Simulation summary

[r²SCAN] LaAuAs (space group #194), Si_As, 1 out of 8: density of states within about 0.4 eV of the Fermi level = 0.609 states/eV per atom
[GGA-PBEsol] TaSiGe (space group #151): density of states within about 0.4 eV of the Fermi level = 0.309 states/eV per atom, shear modulus (Hill average) = 132.2 GPa, Young's modulus (Hill average) = 318.8 GPa, energy of mixing from TaSi2 and TaGe2 in the P6422 structure = 22.91 meV/atom, Poisson's ratio (Hill average) = 0.206, longitudinal speed of sound in a polycrystal = 5.870 km/s
[r²SCAN+D3(BJ)-ATM] Hf8CN4 (space group #166): density of states within about 0.4 eV of the Fermi level = 0.417 states/eV per atom
[HSE06] Sc6ZrS8 (space group #225), neutral N_i, 30-site supercell: density of states within about 0.4 eV of the Fermi level = 0.332 states/eV per atom
[rMS-RPBEl] TiRu3Al2 (space group P4/mmm): density of states within about 0.4 eV of the Fermi level = 0.616 states/eV per atom
[r²SCAN+D3(BJ)] Ti5In2N3 (space group R-3m): density of states within about 0.4 eV of the Fermi level = 0.494 states/eV per atom
[HSE06] Ag5Cu3 (space group #12), Mn_Cu (12-fold site), 1 out of 9 (remark: doubtful): density of states within about 0.4 eV of the Fermi level = 0.220 states/eV per atom
[rMGGAC] AgAuIn2Sn2 (space group #115) (remark: doubtful): density of states within about 0.4 eV of the Fermi level = 0.337 states/eV per atom
[LDA] YAgSi (space group #62): density of states within about 0.4 eV of the Fermi level = 0.271 states/eV per atom
[GGA-PBEsol] Y4Ir7Ge6 (space group Im-3m), neutral Ir vacancy (4-fold site), 34-atom cell: density of states within about 0.4 eV of the Fermi level = 0.373 states/eV per atom
[GGA-PBEsol] BaAuZn2Ga (space group #107): density of states within about 0.4 eV of the Fermi level = 0.494 states/eV per atom
[optB88-vdW] TaVN (space group P3m1), neutral N interstitial, 27-atom cell: density of states within about 0.4 eV of the Fermi level = 0.579 states/eV per atom
[LDA] CuFeCoGe2 (space group #51): density of states within about 0.4 eV of the Fermi level = 0.663 states/eV per atom
[HSE12] Nb4ZnC2P (space group #187), Au_Zn, 1 out of 4: density of states within about 0.4 eV of the Fermi level = 0.216 states/eV per atom
[HSE06] famatinite Cu3SbS4: density of states within about 0.4 eV of the Fermi level = 0.039 states/eV per atom
[rev-vdW-DF2] CaIn3 (space group #194), Hf_Ca, 1 out of 6: density of states within about 0.4 eV of the Fermi level = 0.488 states/eV per atom
[r²SCAN] La5In3 (space group #15), neutral La_In (next to 2 In and 8 La), 32-site supercell: density of states within about 0.4 eV of the Fermi level = 1.032 states/eV per atom
[LDA] Mg3Sc4Rh (space group #123): density of states within about 0.4 eV of the Fermi level = 0.976 states/eV per atom
[HSE06] Ti5O (space group #15): density of states within about 0.4 eV of the Fermi level = 0.481 states/eV per atom
[HISS] Ta4Ni3 (space group #65), neutral Vac_Ta (14-fold site), 28-site supercell: density of states within about 0.4 eV of the Fermi level = 0.616 states/eV per atom
[r²SCAN+D3(BJ)-ATM] Ga3AlN2As2 (space group #6): density of states within about 0.4 eV of the Fermi level = 0.102 states/eV per atom
[r²SCAN] SrRh4Ga6 (space group P-6m2), neutral Ga vacancy (5-fold site), 33-atom cell: density of states within about 0.4 eV of the Fermi level = 0.427 states/eV per atom
[SCAN+rVV10] corundum-type Ti2O3 (space group R-3c), Y substituting for Ti, 1 in 16: density of states within about 0.4 eV of the Fermi level = 0.452 states/eV per atom
[r²SCAN] W3Mo (space group #12), neutral Vac_Mo, 32-site supercell: density of states within about 0.4 eV of the Fermi level = 0.477 states/eV per atom
[r²SCAN] Zr2Ni12Si7 (space group #147), Sb_Si (6-fold site), 1 out of 14: density of states within about 0.4 eV of the Fermi level = 0.516 states/eV per atom
[GGA-PBEsol] InGaB2P4 (space group Amm2): density of states within about 0.4 eV of the Fermi level = 0.045 states/eV per atom
[r²SCAN+D3(BJ)-ATM] Ca3Mg4 (space group #176), neutral Vac_Ca, 28-site supercell: density of states within about 0.4 eV of the Fermi level = 0.715 states/eV per atom
[r²SCAN] Ta2MoZn2 (space group #127): density of states within about 0.4 eV of the Fermi level = 0.577 states/eV per atom
[mBEEF] HfTi2C3 (space group I4/mmm), neutral Hf vacancy, 30-atom cell: density of states within about 0.4 eV of the Fermi level = 0.234 states/eV per atom
[HSE12s] VW3Cr2B4 (space group #5), neutral Va_B (site 1 of 3), 30-site supercell: density of states within about 0.4 eV of the Fermi level = 0.303 states/eV per atom
[GGA-PBEsol] SrMgIn3 (space group #119): density of states within about 0.4 eV of the Fermi level = 0.284 states/eV per atom
[BLYP] PtAg3 (space group #187): density of states within about 0.4 eV of the Fermi level = 0.372 states/eV per atom